Simulation summary

r2SCAN predicts that ordered Sn0.25Ge0.75Te in Cm has an E_form of -0.08 eV per atom.

PBEsol gives In4AlGaAs4Sb2 in P3m1 (2 + 2 superlattice) a cell volume per atom of 28.4 Å³ per atom.

LDA gives YSc2N3 in P-3m1 a cell volume per atom of 11.8 Å³ per atom.

PBE+D3 gives InGaAl4P2As4 in Pmm2 (1 + 1 superlattice) a CBM effective mass of 0.11 m0.

PET-MAD-S 1.6 (machine-learned potential) predicts that TaNbS2F4 in P4/mmm (1 + 1 superlattice) has a compression modulus of 108 GPa.

MEAM (force field) predicts that NiPd in P-3m1 (2 + 2 superlattice) has a cell volume per atom of 13.1 Å³ per atom.

r2SCAN predicts that ordered Mg2Si0.5Ge0.5 in P4/mmm (superlattice with a 1 + 1 repeat) has a cell volume per atom of 21.2 Å³ per atom.

PBEsol gives CoPtPdNi in Pmmm a cell volume per atom of 12.8 Å³ per atom.

PBEsol predicts that ordered Al0.5Ga0.5N in P-4m2 (superlattice with a 3 + 3 repeat) has a cell volume per atom of 10.9 Å³ per atom.

r2SCAN+D3(BJ) gives SnPbCSi in Pmm2 (superlattice with a 3 + 3 repeat) a density of states within about 0.4 eV of the Fermi energy of 0.157 states/eV per atom.

PBEsol gives TiAl in P-6m2 (superlattice with a 3 + 3 repeat) a ρ0λ along c of 12.46 10⁻¹⁶ Ω m².

r2SCAN predicts that La6LuSc in Pmm2 (superlattice with a 3 + 3 repeat) has a mass density of 6.248 g/cm3, an average nearest-neighbor distance of 3.535 Å, a cell parameter a of 3.741 Å, a b lattice parameter of 11.81 Å, a lattice parameter c of 19.01 Å and an average nearest-neighbor distance around Sc (CN = 12) of 3.631 Å.

RPBE predicts that M'-YTaO4 in P2/c (remark: doubtful) has a CBM effective mass of 1.75 m0.

PBE+D3(BJ) gives MgCdZn2S3Te in Pmm2 (superlattice with a 2 + 2 repeat) a theoretical band gap Eg of 0.72 eV.

PBEsol predicts that CrFe in P4/mmm (superlattice with a 3 + 3 repeat) has a mass density of 8.180 g/cm3, an average nearest-neighbor distance of 2.420 Å, a cell parameter a of 2.813 Å, a lattice parameter c of 8.301 Å, an average nearest-neighbor distance around Cr (CN = 8) of 2.421 Å and an average nearest-neighbor distance around Fe (CN = 8) of 2.425 Å.

r2SCAN gives YNbN2Se in P-6m2 (remark: doubtful: it includes the strain energy of another functional's geometry) an E_form of -1.55 eV per atom.

LDA gives a two-dimensional (2D) nanosheet of MoSeTe (bilayer, parallel stacking, Se over Te) a theoretical Eg^dir of 0.840 eV.

SevenNet-0+D3(BJ) (machine-learned potential) gives KLaHfTiO6 in Pm (1 + 1 superlattice) a cell volume per atom of 13.0 Å³ per atom.

MACE-MPA-0 (machine-learned potential) predicts that CuPt-ordered Ga2PAs in R3m has a cell volume per atom of 22.2 Å³ per atom.

revPBE+D3(BJ) predicts that CuAu-ordered In0.5Ga0.5Sb (remark: doubtful: it includes the strain energy of another functional's geometry) has an E_form of -0.03 eV per atom.

PBE+D3(BJ) gives a sheet of SnSb2Se2Te2 (two layers, parallel, Te over Te) an interlayer binding energy of the bilayer of 0.258 J m-2.

PBEsol predicts that DyIr3B2 in P6/mmm has a cell volume per atom of 13.2 Å³ per atom.

rev-vdW-DF2 gives a two-dimensional (2D) nanosheet of PbBr2 (parallel bilayer, Br-on-Br stacking) a valence band maximum below the vacuum level of 7.11 eV.

AM05 predicts that CsSnClIBr in Pmmm (superlattice with a 1 + 1 repeat) has a cell volume per atom of 39.9 Å³ per atom.

r2SCAN gives a sheet of B2CTe (remark: doubtful) an E_vac − EF of 2.99 eV.

PBE predicts that IrPtNi2GeSi3 in Pm (superlattice with a 1 + 1 repeat) (remark: doubtful: it includes the strain energy of another functional's geometry) has an E_form of -0.52 eV per atom.

PBE gives Co2AgPd in P-6m2 (superlattice with a 2 + 2 repeat) a mass density of 9.871 g/cm3, an average nearest-neighbor distance of 2.654 Å, a cell parameter a of 2.706 Å, a lattice parameter c of 17.63 Å, an average nearest-neighbor distance around Ag (CN = 12) of 2.740 Å and an average nearest-neighbor distance around Pd (CN = 12) of 2.667 Å.

r2SCAN gives ZnPbHg2S2Te2 in P3m1 (superlattice with a 3 + 3 repeat) a mass density of 6.705 g/cm3, an average nearest-neighbor distance of 2.635 Å, a cell parameter a of 4.290 Å, a lattice parameter c of 46.28 Å, an average Zn nearest-neighbor distance of 2.361 Å and an average Pb nearest-neighbor distance of 3.030 Å.

PBE+D3(BJ) gives a sheet of HfSTe (two layers, turned 180°, Te over Hf) a cell parameter a of 3.750 Å, an average nearest-neighbor distance of 2.650 Å, a vertical distance between the top and bottom atoms of 9.572 Å and a distance between the centres of the two layers of 6.350 Å.

PBEsol predicts that SnHfO4 in Cmmm (remark: doubtful: it includes the strain energy of another functional's geometry) has an E_form of -2.62 eV per atom.

PBE gives ordered BaTe0.5Se0.5 in P4/mmm (superlattice with a 3 + 3 repeat) a hole effective mass (harmonic mean over directions) of 0.401 m0.

EAM (force field) predicts that TaWMo4 in Cmme (superlattice with a 2 + 2 repeat) has a cell volume per atom of 16.0 Å³ per atom.